crystal	space group	case	method	remark	ΔEf [eV atom⁻¹]
GaZn2Ti3	P4/mmm, No. 123	-	HSE06 hybrid DFT	doubtful: it includes the strain energy of another functional's geometry	-0.28
Sr4Pd4Au4As4Bi3Sb	I4mm, No. 107	-	SevenNet-0 (machine-learned potential)	-	-0.56
RuCoNiCu2Al5	Amm2	-	HSE06 hybrid DFT	-	-0.56
GaFe4WV2	Pmmm, No. 47	-	PET-OMat-S (machine-learned potential)	-	-0.08
AlAu2Ca	Pnma, No. 62	-	r2SCAN meta-GGA	-	-0.74
Fr2Te3	Cmc21, No. 36	-	DFT (PBEsol)	-	-0.69
BiSrSe2F	P4/nmm, No. 129	sheet, 1 layer	r²SCAN+D3(BJ)	-	-1.92
Cu4Y3Si4	Immm, No. 71	-	SevenNet-0 (machine-learned potential)	-	-0.65
FeV5C2	Pmn21, No. 31	-	SevenNet-0 (machine-learned potential)	-	-0.38
Fe6MnCo2	R-3	-	HSE06 hybrid DFT	doubtful	-0.11
Ga2ScLa	Fm-3m, No. 225	-	PET-OMat-S (machine-learned potential)	-	-0.54
Bi6Sn3Sb2As	C2/m, No. 12	-	DFT-LDA	doubtful: it includes the strain energy of another functional's geometry	0.05